B1 Ir1 Li1 (space group Fddd, No. 70) by r2SCAN meta-GGA → absolute value of the nuclear quadrupole coupling constant of iridium 554 MHz, highest pure quadrupole resonance frequency of iridium 277 MHz
Cl2 F2 K1 V1 (space group Cmmm, No. 65) by r2SCAN+SOC → m_orb(V) for M ∥ [1 −0.15 0.12] -0.036 μB, m_orb(V) for M ∥ [0.14 1 0.05] -0.033 μB
film of Bi2Te3(0001) on Au2O3(010) by r2SCAN+rVV10 with HSE06 band edges → valence band offset E_v(Bi2Te3) − E_v(Au2O3) 0.72 eV, conduction band offset E_c(Bi2Te3) − E_c(Au2O3) -1.67 eV
Au1 Cl1 Te2 (space group Cmcm, No. 63), n-type conduction by r2SCAN+SOC (remark: The undoped crystal's own electrons and holes change the coefficient by 10 μV/K or more up to 10²⁰ per cm³ at 300 K, up to 10²¹ at 600 K and up to 10²¹ at 900 K, and the second set's often at heavier doping and lower temperature too. Those values hang on the overlap, and on giving electrons and holes the same relaxation time. r2SCAN can close a real gap. HSE06 gives these bands no gap) → Seebeck coefficient (1e+19 cm⁻³ doping, 300 K) -3 μV/K
Ag1 Cu2 S4 Sb1 (space group I-42m, No. 121) by GW (G0W0@HSE06) → theoretical minimum vertical gap between the valence and conduction bands 0.86 eV
Al1 Ba3 Sb3 (space group Cmce, No. 64) by r2SCAN+SOC (remark: The undoped crystal's own electrons and holes change the coefficient by 10 μV/K or more up to 10¹⁸ per cm³ at 600 K and up to 10¹⁹ at 900 K, and the second set's often at heavier doping and lower temperature too. Those values hang on the gap, and on giving electrons and holes the same relaxation time. r2SCAN usually makes a gap too narrow. HSE06 gives these bands a gap of 0.80 eV) → intrinsic Seebeck coefficient along the c axis at 300 K 121 μV/K
B1 Ir2 Ru1 Sc1 (space group P4/mmm, No. 123) by r2SCAN meta-GGA → highest pure quadrupole resonance frequency of boron 0.043 MHz
Ag2 Mg1 S4 Si1 (space group I-4, No. 82), magnesium vacancy by r2SCAN with HSE06 band edges (remark: further charges may be stable) → E(2+/0) - E_VBM 0.18 eV
Al6Ge5 (space group R-3c) by r2SCAN meta-GGA → polaron mass for holes 0.36 m_e
Sc2IrAuGa4 (space group Amm2), 193Ir Mössbauer spectrum by r2SCAN meta-GGA → Ir Mössbauer ΔE_Q 1.87 mm/s, electric field gradient V_zz at Ir 12.1 ×10²¹ V/m², Ir quadrupolar asymmetry parameter η_Q 0.06
Bi3 Sb1 Te6 (space group R-3m, No. 166), n-type conduction by r2SCAN+SOC (remark: The undoped crystal's own electrons and holes change the coefficient by 10 μV/K or more up to 10¹⁹ per cm³ at 300 K, up to 10¹⁹ at 600 K and up to 10²⁰ at 900 K, and the second set's often at heavier doping and lower temperature too. Those values, of which some even have their sign reversed, hang on the gap, and on giving electrons and holes the same relaxation time. r2SCAN usually makes a gap too narrow. HSE06 gives these bands a gap of 0.12 eV) → Seebeck coefficient (1e+18 cm⁻³ doping, 300 K) -4 μV/K
Ga1 Ir1 Mg3 (space group Pmmn, No. 59), Ir-193 Mossbauer data by r2SCAN meta-GGA → Ir Mössbauer ΔE_Q 1.62 mm/s, electric field gradient V_zz at Ir 10.1 ×10²¹ V/m², Ir quadrupolar asymmetry parameter η_Q 0.49
HfTi2CuN (space group P4/mmm) by r2SCAN meta-GGA → stiffness matrix element C13 77.0 GPa, stiffness matrix element C33 367 GPa
Ba1 Fe1 Pr2 S5 (space group I4/mcm, No. 140) by r2SCAN shifted to the HSE06 gap (remark: 4f levels left out) → theoretical absorption edge offset above E_g 0.12 eV, direct optical absorption onset E_onset at 10 μm⁻¹ 1.78 eV, absorption coefficient at 589 nm from direct transitions 48 per μm, η_max of an ideal 0.5 μm thick solar cell (direct transitions only) 25.6 %
Ge2 N6 Sr5 (space group C2/c, No. 15) by r2SCAN+SOC → undoped Seebeck coefficient at 900 K -894 μV/K
Hg5Te4S (space group R3m), electrons by r2SCAN+SOC (remark: The undoped crystal's own electrons and holes change the coefficient by 10 μV/K or more up to 10¹⁹ per cm³ at 300 K, up to 10²⁰ at 600 K and up to 10²⁰ at 900 K, and the second set's often at heavier doping and lower temperature too. Those values hang on the gap, and on giving electrons and holes the same relaxation time. r2SCAN usually makes a gap too narrow) → maximum power factor divided by relaxation time at 300 K 4.3 ×10¹⁰ W/(m K² s), maximum power factor divided by relaxation time at 600 K 6.0 ×10¹⁰ W/(m K² s)
Ir2 Mg2 Pd1 Sc5 (space group P4/mbm, No. 127) by r2SCAN meta-GGA → absolute value of the nuclear quadrupole coupling constant of iridium 389 MHz, highest pure quadrupole resonance frequency of iridium 207 MHz
Mn1 P2 S8 (space group P-1, No. 2) by r2SCAN+rVV10 shifted to the HSE06 gap → refractive index extrapolated to infinite wavelength 2.92, electronic contribution to the dielectric constant 8.59, index of refraction n for 589 nm light 3.05, static electronic birefringence 0.583, birefringence at 589 nm 1.126, direct optical absorption onset E_onset at 1 μm⁻¹ 1.15 eV
NiSi64 (space group P-43m), electrons by r2SCAN+SOC (remark: The undoped crystal's own electrons and holes change the coefficient by 10 μV/K or more up to 10¹⁸ per cm³ at 600 K and up to 10¹⁹ at 900 K, and the second set's often at heavier doping and lower temperature too. Those values hang on the gap, and on giving electrons and holes the same relaxation time) → maximum power factor divided by relaxation time at 900 K 43 ×10¹⁰ W/(m K² s)
Ag2 Hg1 I2 Se1 (space group Cmc21, No. 36) by r2SCAN+rVV10 → electric field gradient V_zz at Hg -59.5 ×10²¹ V/m², Hg quadrupolar asymmetry parameter η_Q 0.01, absolute value of the nuclear quadrupole coupling constant of mercury 556 MHz, highest pure quadrupole resonance frequency of mercury 278 MHz
K2 Np2 Pu1 S6 (space group C2/m, No. 12) by HSE06 hybrid DFT → theoretical band-gap energy 1.17 eV
Cr1 Mo1 Ni6 (space group Fmmm, No. 69) by r2SCAN+SOC → magnetocrystalline anisotropy constant 0.29 MJ/m³, magnetic anisotropy energy (MAE) 0.16 meV per magnetic atom
Ga1 Ni6 Sn1 (space group P4/mmm, No. 123) by r2SCAN+SOC → magnetocrystalline anisotropy constant -0.20 MJ/m³, magnetic anisotropy energy (MAE) -0.024 meV per magnetic atom
Au4 Cu4 Ge1 (space group I4/mmm, No. 139), Au-197 Mossbauer data by r2SCAN meta-GGA → Au Mössbauer ΔE_Q 0.60 mm/s, electric field gradient V_zz at Au 5.66 ×10²¹ V/m², Au quadrupolar asymmetry parameter η_Q 0.06
6-manganese tetraphosphide by r2SCAN+SOC (remark: The undoped crystal's own electrons and holes change the coefficient by 10 μV/K or more up to 10¹⁸ per cm³ at 600 K and up to 10¹⁹ at 900 K, and the second set's often at heavier doping and lower temperature too. Those values hang on the gap, and on giving electrons and holes the same relaxation time. r2SCAN usually makes a gap too narrow) → intrinsic thermopower along the third most conductive direction at 300 K -311 μV/K, intrinsic thermopower along the third most conductive direction at 600 K -363 μV/K
Mo1 Pt1 V2 (space group P4/mmm, No. 123) by r2SCAN meta-GGA → electric field gradient V_zz at Pt 18.7 ×10²¹ V/m², Pt quadrupolar asymmetry parameter η_Q 0.00
Bi6 Pb1 Te10 (space group R-3m, No. 166) by r2SCAN+rVV10 → vibrational Helmholtz free energy at 50 K 13 meV atom⁻¹, vibrational Helmholtz free energy at 100 K 3 meV atom⁻¹, vibrational Helmholtz free energy at 200 K -31 meV atom⁻¹, vibrational Helmholtz free energy at 298 K -78 meV atom⁻¹, vibrational Helmholtz free energy at 600 K -267 meV atom⁻¹, vibrational Helmholtz free energy at 1000 K -577 meV atom⁻¹
Cr2 O7 Sr3 (space group Cmce, No. 64) by r2SCAN+U → Cr 3d PDOS per atom integrated over occupied states 4.0, occupied Cr 3d band center relative to the valence band maximum -3.39 eV, O 2p PDOS per atom integrated over occupied states 5.1, occupied O 2p band center relative to the valence band maximum -2.79 eV
a-Al3NO3, silver interstitial, mean value for the sites sampled by HSE06 hybrid DFT (remark: this method failed its lab check in oxides; a learned potential made the glass) → E(+/0) - E_VBM 3.80 eV, E_CBM - E(+/0) 0.77 eV, E(0/-) - E_VBM 3.47 eV, E_CBM - E(0/-) 1.10 eV, E(+/-) - E_VBM 3.64 eV, E_CBM - E(+/-) 0.94 eV
Au2 Sn1 Zr1 (space group P4/mmm, No. 123) by r2SCAN meta-GGA → electric field gradient V_zz at Au 6.83 ×10²¹ V/m², Au quadrupolar asymmetry parameter η_Q 0.65, absolute value of the nuclear quadrupole coupling constant of gold 90.4 MHz, highest pure quadrupole resonance frequency of gold 48.3 MHz
Cd1 Na2 Pa1 S4 (space group P2/m, No. 10) by r2SCAN meta-GGA → magnetic moment per atom 0.00 μ_B/atom
Au1 Co1 Pd4 (space group Pmmm, No. 47) by r2SCAN+SOC → orbital moment of Au for c-axis magnetisation 0.011 μB